Calculated properties

At the r2SCAN with HSE06 band edges level, N on O's site in Ba4Ti3O10 (Fmm2) (site 8d at 0.24 0 0.27, in the growth that favours it most) shows a ΔE<sub>f</sub>(q = +1) with the Fermi energy at the VBM of 0.56 eV, a ΔE<sub>f</sub>(q = 0) with the Fermi energy at the VBM of 2.09 eV and a ΔE<sub>f</sub>(q = -1) with the Fermi energy at the VBM of 3.85 eV. At the RPA+ on r2SCAN's orbitals level, F migration by the interstitial mechanism in Ga2O3 (β-phase, charge +1) (remark: The lowest form's or the saddle's largest moves, in the smaller cell and then in HSE06, add up to over 0.8 Å, so HSE06's value is less sure; At the highest saddle the closed shell isn't the lowest electronic state; this method missed its lab check) shows a migration energy barrier in the [0 1 0] direction of 1.41 eV. At the r²SCAN level, a (111) slab of monoclinic Mg<sub>5</sub>CdO<sub>6</sub> (C2/m, #12) (terminated by Mg<sub>2</sub>O over O) shows a surface energy σ of 1.6 J/m^2. According to r²SCAN, a (100) slab of Heusler Au<sub>2</sub>HfIn (terminated by half a layer of Au over HfIn) has a surface energy σ of 1.2 J/m^2. At the r2SCAN+rVV10 with HSE06 band edges level, V<sub>Mg</sub> in tetragonal ordered KMgAs<sub>0.5</sub>P<sub>0.5</sub> (P4mm, #99) shows a no-phonon line energy for electron trapping by the defect in charge state -1 of 1.29 eV. At the r²SCAN level, the (111) surface of SmTl (Pm-3m) (ending in Sm over Tl) shows a vacuum work function of 2.7 eV. According to r²SCAN, a (001) slab of monoclinic ordered CuGaSe<sub>0.5</sub>S<sub>1.5</sub> (C2, #5) (terminated by S over Ga and, on the other side, terminated by Cu over Se) has a mean specific surface energy of 0.54 J/m^2 and a mean tensile surface stress averaged over in-plane directions of 0.1 N/m. At the r²SCAN level, a (110) slab of tetragonal Al<sub>8</sub>Ge (I4/mmm, #139) (terminated by 3 Al over 3 Al) shows a vacuum work function of 4.4 eV. At the r²SCAN level, a (11-1) slab of monoclinic Ba<sub>5</sub>Nb<sub>2</sub>O<sub>9</sub>(O<sub>2</sub>) (C2/c, #15) (terminated by O over Ba<sub>3</sub>O<sub>4</sub>) shows a directionally averaged tensile surface stress of 0.7 N/m. At the r2SCAN+U level, a (001) slab of tetragonal Rb<sub>2</sub>CoF<sub>4</sub> (I4/mmm, #139) (terminated by RbF over CoF<sub>2</sub>) shows a surface energy σ of 0.2 J/m^2. At the r²SCAN level, a small electron polaron in triclinic Hg<sub>2</sub>P<sub>2</sub>O<sub>7</sub>·2H<sub>2</sub>O (P-1, #2) shows a self-trapping energy E<sub>ST</sub> of 0.32 eV, a trap level below the conduction band edge of 1.67 eV, a structural distortion energy ΔE<sub>dist</sub> of 1.35 eV and an activation energy for hopping of 0.32 eV. According to r2SCAN with HSE06 band edges, O vacancy in rhombohedral BiAlO3 (R3c) (in the growth that favours it most) has a ΔE<sub>f</sub>(q = -4) with the Fermi energy at the VBM of 19.51 eV. According to r²SCAN, a (011) slab of orthorhombic Co<sub>4</sub>Ir<sub>5</sub> (Immm, #71) (terminated by CoIr<sub>2</sub> over Co<sub>2</sub>Ir) has a local moment on the cobalt atoms nearest the surface of 2.08 μB. According to HSE06, a random mixed crystal of ZnSn<sub>0.125</sub>Si<sub>0.875</sub>As<sub>2</sub> (I-42d, #122) has a separation between the VBM and the conduction-band edge close to wave vector (0.06, 0, 1) of 1.79 eV and an energy gap to the conduction band edge at the zone-boundary point k = (0.5, 0.5, 0) of 1.89 eV. According to r²SCAN, a (101) slab of tetragonal ordered Ba<sub>2.5</sub>Sr<sub>0.5</sub>Mg<sub>2</sub> (P4/mmm, #123) (terminated by Mg over Ba and Mg) has a vacuum work function of 2.7 eV. At the HSE06 level, Ni on Mg's site in Mg2Cd2TeSe3 (C2) shows a (1-/0) level relative to the valence band maximum of 2.03 eV and a (1-/0) level's depth below the conduction band minimum of 0.35 eV. According to r2SCAN+U, a (10-11) slab of trigonal CoAs<sub>2</sub>O<sub>6</sub> (P-31m, #162) (terminated by half a layer of Co over O, from the bulk band edges) has an E<sub>vac</sub> − E<sub>VBM</sub> of 8.3 eV. At the r²SCAN level, neutral V<sub>S</sub> in orthorhombic manganese disulphide (MnS<sub>2</sub>) (Pnnm, #58) (S-rich growth conditions) shows an E<sub>f</sub> (unrelaxed) of 1.11 eV and a change in total magnetization of 1.9 μB. At the HSE06 level, a random mixed crystal of Hf<sub>0.1</sub>Zr<sub>0.9</sub>O<sub>2</sub> (Pbca, #61) shows a theoretical energy gap including spin-orbit interaction of 5.42 eV, a theoretical minimum vertical gap between the valence and conduction bands of 5.56 eV and a theoretical bowing constant of the band gap of 0.27 eV. According to r2SCAN+rVV10, ZrNI (Pmmn) has a monolayer thickness excluding van der Waals radii of 6.32 angstrom, a single-layer strain on separation from the parent crystal of 0.0 %, a d<sub>interlayer</sub> (bulk) of 9.47 angstrom and a nearest atom-pair distance across the interlayer gap of 4.21 angstrom. According to HSE06, C<sub>O</sub> in monoclinic zirconium oxide has a metastable (2+/3+) level relative to the valence band maximum of 3.04 eV, a metastable (2+/3+) level's depth below the conduction band minimum of 2.17 eV, a metastable (1+/2+) level relative to the valence band maximum of 2.88 eV, a metastable (1+/2+) level's depth below the conduction band minimum of 2.32 eV, a metastable (0/1+) level relative to the valence band maximum of 3.00 eV and a metastable (0/1+) level's depth below the conduction band minimum of 2.20 eV. According to r²SCAN, a (112) slab of tetragonal AgAlGeO<sub>4</sub> (I-4, #82) (terminated by half a layer of O over AgAlGe and, on the other side, terminated by half a layer of O over 2 O and AgAlGe) has a mean specific surface energy of 1.18 J/m^2, a filled surface-state level above E<sub>v</sub> of 0.48 eV and a mean tensile surface stress averaged over in-plane directions of -0.4 N/m. At the r²SCAN level, a (10-10) slab of hexagonal Ti<sub>5</sub>Sn<sub>3</sub> (P6<sub>3</sub>/mcm, #193) (terminated by Sn over Ti) shows a surface energy σ of 1.6 J/m^2. According to r2SCAN+rVV10 with HSE06 band edges, B on N's site in h-BN (P63/mmc) (in the growth that favours it most) has a formation energy for E<sub>F</sub> in the middle of the band gap of 4.65 eV.